Crystal	Theory	Remark	Standard deviation over sites of the Fermi level, counted upwards from the conduction band minimum, at which the ion takes two electrons and parts into a neutral O vacancy and a distant ion (charge +1) [eV]
Cl on O's site in amorphous In-Ga-Zn oxide (In:Ga:Zn = 2:1:2)	HISS	a learned potential made the glass; not checked against measurements; some of the neutral vacancies are shallow in r2SCAN, and may ionise in a larger cell	0.33